First-principles data

[PBEsol ΔSCF on HSE06 geometries] 1.5% biaxially compressed SiO2/Si(001), Si atom (bonded to 4 Si at 2.33 to 2.34 Å; 8.9 Å into the Si from the interface) in a stack (remark: atoms' shifts narrowly missed their lab check; one small model of the interface; the frozen core made Si's shifts 12% too large in test molecules): core-level Si 2p binding-energy shift (relative to the mean line inside the Si) = -0.01 eV, initial-state part of the Si 2p shift (relative to the mean line inside the Si) = -0.01 eV, final-state (screening) part of the Si 2p shift (relative to the mean line inside the Si) = 0.00 eV